monoclinic C13H9BrOS in P21, no. 4 / r²SCAN+rVV10 / E_f: 0.0 eV per atom
monoclinic BiKNa4O5 in C2/m, no. 12 / r²SCAN shifted to the HSE06 gap / refractive index along the b axis at 589 nm: 1.93 / refractive index at 589 nm for light polarized at 8° to a: 1.95 / refractive index at 589 nm nearly normal to the ab plane: 1.98
hexagonal PtSn2Y6 in P-62m, no. 189 / r2SCAN meta-GGA / DOS at EF: 0.56 per eV per atom
monoclinic As2BaFeO8 in C2, no. 5 / r²SCAN+U / mean Ba Bader volume: 25.3 Å^3 / mean Fe Bader volume: 8.2 Å^3 / mean As Bader volume: 7.8 Å^3 / mean O Bader volume: 15.0 Å^3